Calculated properties

MACE-MPA-0 (machine-learned potential) predicts that InGaAlAs$_3$ [Cm] has a mean atomic volume of 25.4 Å³ per atom. Experimentally, AlSb (F-43m) has a = 6.136 Å (sphalerite, 298 K) and a density of 4.218 g/cm³ (sphalerite). r²SCAN predicts that AlSb [F$\bar{4}$3m] has a lattice parameter a of 6.184 Å, a density of 4.178 g/cm3, a mean distance to the closest neighbouring atom of 2.678 Å and a minimum nearest-neighbour distance for Al of 2.678 Å. r²SCAN predicts that TaTiN$_2$ [P4/mmm] (under biaxial strain of +0.8% in the (001) plane) has a DOS within ~0.2 eV of E$_F$ of 0.428 states/eV per atom, an average v$_F$ of 8.661 10⁵ m/s, a strain energy E$_s$ of 3.037 meV per atom and a direction-averaged in-plane stress σ$_{ip}$ (positive for tension) of 6.057 GPa. r²SCAN predicts that A-type Lu2O3 [P-3m1] (remark: doubtful: it includes the strain energy of another functional's geometry) has a ΔE (vs. Ia$\bar{3}$ phase) of 81.74 meV per atom.